RPBE//rev-vdW-DF2 run on CH3O adsorbed on the N-terminated (10-11) surface of ε-TaN (remark: the same calculation in rev-vdW-DF2 missed its lab check) finished: formation energy (against CH4(g), H2O(g) and H2(g)) = -0.30 eV
r2SCAN+rVV10 run on amorphous HfO2 with 6.7 × 10¹⁴ OH cm⁻² originally, after conversion of 5.0 × 10¹⁴ cm⁻² of them to Br, 1.20 nm² supercell (remark: a rebuilt layer, which a real surface needn't reach; from a provisional projection; one patch of a glass that a learned potential made) finished: mean Br-Hf ICOHP (added Br bonded to 2 Hf) = -2.78 eV, mean Br-Hf bond order ICOBI (added Br bonded to 2 Hf) = 0.48
LDA run on polar orthorhombic (Pca21) ZrO2 with La on 6.25% of the cation sites and Ta on 6.25% of the cation sites, (001) film at -2% biaxial strain, one quasi-random Zr28La2Ta2O64 cell, single domain, axis 1 the long one and 3 along the polarization as counted from fluorite (remark: not checked against measurements) finished: elastic constant C11 = 430 GPa, elastic constant C22 = 396 GPa, elastic constant C33 = 397 GPa, elastic constant C23 = 159 GPa, elastic constant C13 = 157 GPa, elastic constant C12 = 203 GPa
r2SCAN+rVV10 run on coherent epitaxial Zn film on Ir(111) (remark: this method missed its lab check on wetting) finished: energy per atom to add monolayer 1 from the unstrained bulk metal (negative if it wets) = -0.89 eV, energy per atom to add monolayer 2 from the unstrained bulk metal = -0.11 eV, energy per atom to add monolayer 3 from the unstrained bulk metal = -0.03 eV, change in surface energy from the first monolayer, against the bulk metal = -2.24 J/m², binding energy per atom of the first monolayer against free atoms (positive if bound) = 2.57 eV, energy per atom to bury the first monolayer under the substrate's top layer = 0.39 eV
r2SCAN+rVV10 run on polar orthorhombic (Pca21) Hf0.5Zr0.5O2 with Al on 6.25% of the cation sites, compensating vacancies on 1.56% of the O sites and uncompensated vacancies on 1.56% of the O sites, stress-free, one quasi-random Hf15Zr15Al2O62 cell, uniform polarization reversal with the polar and spacer layers swapping roles finished: mean travel of the anions relative to the cations = 0.487 Å, effective charge of an anion over its travel = -2.13 e
PBEsol run on AuAl (P21/m), randomly placed Al vacancies, 6.0 per 100 lattice sites, or 12% of the Al sites (remark: the perfect host distorts too; a cell changed shape, which a film might not allow) finished: density of states at the Fermi level = 0.26 states/(eV atom)
r2SCAN+rVV10 run on SnS-type monolayer of SnS at the transition state of uniform polarization reversal, doped by two symmetric gates, carriers at 300 K, atoms held fixed (remark: not checked against measurements) finished: electronic free energy relative to its polar form with 10×10¹³ holes per cm² = 89.37 meV per 4-atom cell, electronic free energy relative to its polar form with 3×10¹³ holes per cm² = 91.76 meV per 4-atom cell, electronic free energy relative to its polar form with 1×10¹³ holes per cm² = 93.66 meV per 4-atom cell, electronic free energy relative to its polar form with no carriers = 95.31 meV per 4-atom cell, electronic free energy relative to its polar form with 1×10¹³ electrons per cm² = 89.15 meV per 4-atom cell, electronic free energy relative to its polar form with 3×10¹³ electrons per cm² = 80.00 meV per 4-atom cell
ωB97M-V/SMD//B3LYP-D4 run on Ge-O bond-breaking step in wet etching of GeO2 (modeled by the GeCl3-OGeH3 cluster) by liquid water, associative pathway in pure water, 3 extra explicit H2O (remark: this method missed its lab check) finished: Gibbs energy of the reactant complex relative to the separated reactants (25 °C) = 27.8 kJ/mol, Gibbs energy of the first intermediate relative to the separated reactants (adduct, 25 °C) = 21.8 kJ/mol, Gibbs energy of the second transition state relative to the separated reactants (H transfer, 25 °C) = 32.0 kJ/mol, Gibbs energy of the second intermediate relative to the separated reactants (adduct, 25 °C) = 27.0 kJ/mol, Gibbs energy of the third intermediate relative to the separated reactants (adduct, 25 °C) = 25.5 kJ/mol, Gibbs energy of the product complex relative to the separated reactants (25 °C) = 26.9 kJ/mol
rev-vdW-DF2 run on N2H4* on Br-precovered Mo(110), 6.2 Br nm⁻², supercell area of 1.12 nm² finished: shortest bond from adsorbate N to surface Mo = 2.27 Å, N-H bond length within the adsorbate = 1.03 Å, N-N bond length within the adsorbate = 1.47 Å
rev-vdW-DF2//r2SCAN+rVV10 run on amorphous Al2O3 film surface with an areal OH density of 7.2/nm², reaction [C4H9O3P]H* + HfCl4 → [C4H9O3P]HfCl3* + HCl at a full inhibitor layer of butylphosphonic acid (bound by BuPO3H2 + OH* → PC4H10O3* + H2O; 5.4 per nm²), less one molecule per cell,, surface cell area 1.11 nm² (remark: not checked against measurements; a chelated product may be lower; one patch of a glass that a learned potential made; the reference layer relaxed to a lower form; the slab has a lower form) finished: reaction energy (from the separated reactants to the adsorbed products) = -0.19 eV, reaction energy (from the separated reactants to the separated products) = -0.14 eV
rev-vdW-DF2 run on C6H6 adsorbed on Si/Ti-terminated Ti5Si3(0001), supercell area of 1.44 nm² (remark: not checked against measurements; the program warned about an electronic state) finished: mean adsorption energy per adsorbate (negative if bound) (0.7 per nm²) = -1.93 eV, mean adsorption energy per adsorbate (negative if bound) (1.4 per nm²) = -1.90 eV, mean adsorption energy per adsorbate (negative if bound) (2.1 per nm²) = -1.83 eV
transition-state theory on PBE0-D3(BJ) run on gas-phase reaction SiH2(NMe2)2 + HF → SiH2F(NMe2) + HNMe2 (remark: not checked against measurements; the barrier from the reactants' complex may be much higher) finished: log10 of the rate per molecule in s⁻¹ under 100 Pa of the co-reactant (200 °C) = 2.0, log10 of the rate per molecule in s⁻¹ under 100 Pa of the co-reactant (300 °C) = 2.0, log10 of the rate per molecule in s⁻¹ under 100 Pa of the co-reactant (400 °C) = 2.1
r2SCAN+rVV10 run on Si0.75Ge0.25(001)-2×1 with Cl surface coverage, in-plane lattice constant fixed to that of Si (ε = −1.0%), reaction SiH4(g) + Cl* → H* + SiH3Cl(g) (exchange with a surface group; the two bonds swap partners) at a surface Si atom, 2.36 nm² supercell (remark: one random arrangement of the alloy) finished: H-Si distance at the transition state (a bond that the reaction forms) = 1.62 Å, Si-Cl distance at the transition state (a bond that the reaction forms) = 2.45 Å, H-Si distance at the transition state (a bond that the reaction breaks) = 1.73 Å, Si-Cl distance at the transition state (a bond that the reaction breaks) = 2.39 Å, lower bound on the transition state's imaginary frequency = 315 cm-1
LC-ωPBE-D3(BJ)/SMD//B3LYP-D4 with no outer waters run on reaction [Ru(H2O)6]³⁺ + C2H6O2 ⇌ [Ru(C2H6O2)(H2O)4]³⁺ + 2 H2O in aqueous solution, ligand, in any protonation state: ethylene glycol (remark: the same calculation in ωB97M-V/SMD missed its lab check; the method's mean absolute error on like measurements is 8.8 log units) finished: log10 of the binding constant at 25 °C = 2.4
PBE0-D3(BJ)//ωB97X-D3(BJ) run on the gas-phase ligand exchange GeH4 + Zn(C2H5)2 → GeH3CH2CH3 + ZnH(C2H5) (remark: not checked against measurements) finished: activation enthalpy at 298 K (from separated reactants, singlet path) = 138.6 kJ/mol
r2SCAN + a Boltzmann size-effect model run on Heusler Ni2ScAl, (110) surface orientation, in-plane transport direction orthogonal to [1-10], no grain boundaries, purely diffuse surface scattering (remark: not checked against measurements; its bulk resistivity comes from a calculation that missed its lab check) finished: square-wire resistivity at 295 K (5 nm wide) = 20.8 μΩ cm, square-wire resistivity at 295 K (10 nm wide) = 17.2 μΩ cm, square-wire resistivity at 295 K (20 nm wide) = 15.4 μΩ cm
rev-vdW-DF2 run on otherwise H-passivated Si(001)-(2×1) surface, band of the antisymmetric Si-H stretch of SiH3 bonded to Ge (4 modes per cell) at the reacting site after the step Si2H6(g) → SiH3* + SiH3* (at neighbouring atoms of two dimers in one row (bare Ge and bare Ge)), 2.4 nm² surface cell (remark: the product may have lower forms) finished: mean length of the stretching bonds = 1.496 Å
HISS run on interstitial O2 molecule in a-InGaZnO of composition In:Ga:Zn = 2:1:2, at a void-edge site hosting molecular O2 (S = 1) at q = 0, one O coordinated to Zn at 2.32 Å and the other to no metal (remark: a learned potential made the glass; not checked against measurements, and a related check on crystals missed; one site in one model; includes a lasting rearrangement of the glass) finished: effective correlation energy U = 0.03 eV
LC-ωPBE-D3(BJ)/SMD//B3LYP-D4 with no outer waters and a literature proton hydration energy run on aqueous-phase conversion of [AsCl(OH)2] to [AsCl2(OH)] with uptake of Cl⁻ and H⁺ and release of H2O (remark: not checked against measurements, and ωB97M-V/SMD's mean absolute error on binding constants is 8.1 log units) finished: log10 of the equilibrium constant at 25 °C = 3.5
r2SCAN+rVV10 run on SiH4 on clean In0.5Ga0.5As(110), molecularly adsorbed at 0.69 per nm² (remark: the alloy is an ordered stand-in) finished: deformation energy of the surface = 0.01 eV, deformation energy of the adsorbate = 0.01 eV, interaction energy of the deformed adsorbate and surface = -0.37 eV, nonlocal dispersion term of the adsorption energy = -0.16 eV, zero-point energy change on adsorption = 0.03 eV, highest harmonic wavenumber of the adsorbate = 2253 cm-1
HISS run on a Si vacancy near the interface of SiO2 on Si(111), 0.9 Å into the Si from interface 1, at a site bonded to 1 O + 3 Si, Fermi level at the VBM of Si, against Si (remark: one site in one model; probably a metastable form; not checked against measurements) finished: formation energy (charge 0) = 3.88 eV
r2SCAN-D4/SMD//B3LYP-D4 run on the aqueous oxidation of the Si-B bond of Si(OH)3-BH3⁻ (a cluster model of boron-doped silicon) by peracetic acid, 3 further explicit waters, etchant at 1 mol/L, one-step oxidation (remark: this method missed its lab check; the change with temperature is unreliable) finished: log10 of the Eyring rate per bond in s⁻¹ (80 °C, 1 mol/L of etchant) = 4.4
optB88-vdW//rev-vdW-DF2 run on splitting of SiI2N(CH3)2* into N(CH3)2* and SiI2* on the C54-TiSi2(111) surface with silicon as the outermost layer (remark: the same calculation in rev-vdW-DF2 missed its lab check) finished: activation barrier from the adsorbed reactant = 0.57 eV
HSE06 run on orthorhombic BaNi2P4, r²SCAN geometry, a < b < c setting finished: ballistic conductance per area (across the (111) plane) = 0.278 ×10¹⁵ S/m²
a collision-limit estimate on ωB97M-V//PBE0-D3(BJ) run on gas-phase reaction Sn(NH2)3(NMe2) → Sn(NH2)3 + NMe2 (remark: not checked against measurements) finished: log10 of an upper bound on the high-pressure rate constant in s⁻¹ (200 °C) = -7.5, log10 of an upper bound on the high-pressure rate constant in s⁻¹ (300 °C) = -2.8, log10 of an upper bound on the high-pressure rate constant in s⁻¹ (400 °C) = 0.5
LAK on r2SCAN geometries run on InGaZnO4 quenched into the amorphous state at 3 K ps⁻¹, Ga atom (neighbours O at 1.76, 1.79 and 1.81 Å; nearest metal Zn at 3.10 Å; 2.25 Å from the defect) at an O vacancy (charge +2; the missing O was bonded to 1 In and 2 Ga; nearest metals Ga at 2.2 Å, In at 2.5 Å, Ga at 2.7 Å, Ga at 3.2 Å and In at 3.7 Å) (remark: such values missed their lab check; a learned potential made the glass; includes a lasting rearrangement of the glass) finished: quadrupole coupling C_Q of ⁷¹Ga = 63.3 MHz, field-gradient asymmetry η = 0.36
r2SCAN-D4//ωB97X-D3(BJ) run on the gas-phase dissociative ionization e⁻ + HfCl3(NEtMe) → HfCl2(NEtMe)⁺ (rearranged) + Cl + 2 e⁻ (remark: not checked against measurements) finished: thermochemical threshold energy at 0 K = 11.74 eV
r²SCAN run on In2O3 (amorphous), In atom (bonded to 5 O at 2.02 to 2.19 Å), defect-free quenched configuration #4 (remark: such values missed their lab check, which had only other elements; a learned potential made the glass; the sign means little, as η is near 1) finished: quadrupole coupling C_Q of ¹¹⁵In = -187 MHz, field-gradient asymmetry η = 0.92
r2SCAN+rVV10//rev-vdW-DF2 run on the reaction CHCHCHCHC(C)O* → CCHCHCHC(C)O* + H* on Ir(211) (remark: not checked against measurements) finished: reaction energy (each species adsorbed separately) = -0.14 eV
r2SCAN+rVV10 + transition-state theory with a kT/h prefactor run on O-vacancy center near the dielectric/semiconductor interface of HfO2/SiO2/s-Si0.75Ge0.25(001) (strained to Si), 0.3 Å into the Si0.75Ge0.25 from interface 1, the upper (001) face of Si0.75Ge0.25 against SiO2, total charge 0, reaction: Si-Si + NH3 → Si-NH2 + H-Si (remark: one path at one site in one model; not checked against measurements) finished: log10 of the zero-point-corrected forward rate per second (at 125 °C) = -32.2, log10 of the zero-point-corrected forward rate per second (at 400 °C) = -13.5, log10 of the zero-point-corrected reverse rate per second (at 125 °C) = -3.3, log10 of the zero-point-corrected reverse rate per second (at 400 °C) = 3.6
r²SCAN run on intermetallic Al8Mo3 (C2/m), Al interstitial, non-split, open-site interstitial, lowest E_f of those found, lattice angle β of 101° finished: relaxation volume (99-site supercell) = 22.6 Å³
optB88-vdW//rev-vdW-DF2 run on AlH2(CH3) on the Al-terminated (110) surface of Al3Ta (remark: the same calculation in rev-vdW-DF2 missed its lab check) finished: adsorption energy (negative if bound) = -2.13 eV, formation energy (against Al(s), CH4(g) and H2(g)) = -0.72 eV